Simulation summary

Calculations on substitutional N on the O site plus added F near the a-SiO2/a-InGaZnO4 heterointerface (interface model 2) (3.5 Å into the a-InGaZnO4 from interface 1) with TASK (remark: one site in one model; includes a wider rearrangement of the stack; the same calculation in HSE06 missed its lab check) yield a (+1/-2) charge transition level above the VBM of amorphous InGaZnO4 of 1.27 eV.
Calculations on near-interfacial V_O defect with one S atom added, a-Al2O3 on a-InGaZnO4 (2.4 Å into the a-InGaZnO4 from interface 1) with TASK (remark: one site in one model; one charge is only metastable; the glass itself may hold the carrier; includes a wider rearrangement of the stack; the same calculation in HSE06 missed its lab check) yield a (+3/+2) charge transition level above the VBM of amorphous InGaZnO4 of -0.20 eV.